DFT results

Within HSE06, Ti₂MoSiC₄ (P3m1, no. 156) is found to have a DOS within ~0.2 eV of EF of 0.280 states/eV per atom.
wurtzite BAs (P6₃mc, no. 186) was studied in HSE06, where its lattice parameter a equals 3.358 Å, its lattice constant c equals 5.557 Å, its crystal density equals 5.247 g/cm3, its mean nearest-neighbour distance equals 2.061 Å and its average distance d_avg from As to the 4 nearest atoms equals 2.066 Å. When BAs (F-43m) is measured, the density is 5.22 g/cm³.
Mg₂Si₂P₃Sb (C2, no. 5) (at the lattice parameters of Mg₂Si₂P₃As) was studied in HSE06, where its computed energy gap equals 1.4 eV.
Within r2SCAN+rVV10, GaSb₃Se₄Te₂ (R3m, no. 160) (+1.6% (0001) biaxial strain) is found to have an εzz (z normal to the (0001) plane) of -1.823 %.